B2 NiTi [Pm-3m], at 8 GPa by DFT-r2SCAN (remark: doubtful: two programs disagree under PBEsol) → n at 589 nm 2.636